Simulation summary

InPtTm in P-62m was studied in r²SCAN, where its permittivity at 633 nm (ε1) equals 5.3 and its permittivity at 633 nm (ε2) equals 17.

Al<sub>4</sub>Zn<sub>3</sub>Ca in P4/mmm was studied in r²SCAN, where its permittivity at 633 nm (ε1) equals 14 and its permittivity at 633 nm (ε2) equals 24.